Simulation summary

Cu₂MnSiTe₄ (I-42m) was studied in r²SCAN, where its ρ_calc equals 5.49 g cm⁻³, its E_compound − E_competing phases equals 14 meV atom⁻¹ and its atomisation energy per atom equals 3.33 eV/atom.
KAuSe₂ (potassium gold selenide) (Pmmm) was studied in r²SCAN, where its ρ_calc equals 5.44 g cm⁻³, its E_compound − E_competing phases equals 50 meV atom⁻¹ and its atomisation energy per atom equals 2.99 eV/atom.